Computed values

the yttrium aluminum indium nitride YAl3InN5 (space group No. 44) (in the unit cell of YSc3InN5) was studied in SCAN, where its electron effective mass m* equals 0.14 m₀.
Within DFT (PBEsol), ordered Cd0.5Mg0.5Te (space group No. 156) ((0001)-plane biaxial strain: +0.8%) is found to have an electron effective mass m* of 0.11 m₀.
Within DFT (LDA), a 2D form of ordered GeSe0.5Te0.5 (remark: doubtful) is found to have an electron effective mass m* of 0.59 m₀.
the magnesium cadmium zinc selenide MgCdZn2Se4 (space group No. 38) was studied in DFT (PBEsol), where its electron effective mass m* equals 0.12 m₀.
SnSi7C8 (space group R3m) (+1% biaxial strain in the (0001) plane) was studied in PBE+D3, where its electron effective mass m* equals 0.43 m₀.
Within GLLB-SC, Ge2SSe (space group P21/m) (-2.4% uniaxial strain along [100], other dimensions held) is found to have an electron effective mass m* of 0.26 m₀.
cadmium selenate (space group No. 216) (under 1.5 GPa) was studied in DFT (PBEsol), where its electron effective mass m* equals 0.35 m₀.
wurtzite cadmium sulfide was studied in DFT (LDA), where its electron effective mass m* equals 0.11 m₀. Experiment gives it an electron mass of 0.21 m_e (wurtzite, 300 K).
InGa3Al2As6 (space group Cm) was studied in DFT (r2SCAN), where its electron effective mass m* equals 0.09 m₀.
potassium tungstate (space group No. 12) (under 12 GPa) was studied in DFT (PBE) (remark: doubtful), where its electron effective mass m* equals 2.33 m₀.
Within rSCAN, Cr2AlSbSe6 (space group No. 146) is found to have an electron effective mass m* of 0.52 m₀.
Within PBE+D3(BJ), antimony sulfoiodide (space group No. 62) (+1.5% shear deformation between [010] and [100]) is found to have an electron effective mass m* of 0.33 m₀.
KBSi2O6 (space group No. 19) (+1.5% uniaxial deformation along [001]) was studied in DFT (PBEsol), where its electron effective mass m* equals 0.52 m₀.
wurtz-stannite Li2CdSnS4 ((001)-plane biaxial strain: +1.2%) was studied in rev-vdW-DF2, where its electron effective mass m* equals 0.25 m₀.
Na4SiCS6 (space group No. 5) was studied in optB88-vdW, where its electron effective mass m* equals 0.90 m₀.
Within DFT (PBE), Na2SO4 (space group Cmcm) is found to have an electron effective mass m* of 0.52 m₀.
Within DFT (r2SCAN), monoclinic lithium metaborate is found to have an electron effective mass m* of 0.63 m₀.
Within DFT (LDA), CsRbPdBr5F (space group No. 44) is found to have an electron effective mass m* of 0.65 m₀.
Within r2SCAN+D3(BJ), a 2D form of Bi2Te2Se (in-plane εxx = εyy = +0.8%) is found to have an electron effective mass m* of 0.11 m₀.
ordered CsCl0.5Br0.5 (space group No. 12) ((001)-plane biaxial strain: -0.8%) was studied in DFT (PBE), where its electron effective mass m* equals 0.40 m₀.
Ga2Al3BN6 (space group No. 156) was studied in RPBE, where its electron effective mass m* equals 0.29 m₀.
Within LAK, LiGaSiO4 (space group No. 12) is found to have an electron effective mass m* of 0.43 m₀.
strontium aluminum niobate (space group No. 123) was studied in DFT (PBEsol) (remark: doubtful), where its electron effective mass m* equals 0.40 m₀.
the indium gallium aluminum arsenide InGaAl4As6 (space group No. 21) ((001)-plane biaxial strain: +2.4%) was studied in r2SCAN+D4 (remark: doubtful: the result may have an error that comes from the set-up or the analysis), where its electron effective mass m* equals 0.17 m₀.